Calculated properties

Formula & Symmetry & System & Functional & Remark & Result \\
\hline
RuTi & #221 & Ta dissolved, rich limits set by the pure elements or spontaneous vacancies, ignoring other compounds & r2SCAN & this method missed its lab check; this route is in doubt & equilibrium activation energy of diffusion by Ru vacancies, from its most stable site (Ru-rich) 10.29 eV; equilibrium activation energy of diffusion by Ru vacancies, from its most stable site (Ti-rich) 5.36 eV \\
Ru$_2$Al$_3$ & #139 & In dissolved, rich limits set by the pure elements or spontaneous vacancies, ignoring other compounds & PBEsol on r2SCAN geometries & the same calculation in r2SCAN missed its lab check; this route is in doubt & equilibrium activation energy of diffusion by Ru vacancies, from its most stable site (Ru-rich) 7.29 eV; equilibrium activation energy of diffusion by Al vacancies, from its most stable site (Ru-rich) 3.09 eV; equilibrium activation energy of diffusion by Ru vacancies, from its most stable site (Al-rich) 3.75 eV; equilibrium activation energy of diffusion by Al vacancies, from its most stable site (Al-rich) 5.14 eV \\